First-principles data

Crystal, Symmetry, Case, Method, Surface energy [J/m²]
monoclinic Cs2NaCo(CN)6(001) surface, P21/c, N termination above half a plane of Cs and C, r2SCAN meta-GGA, 0.22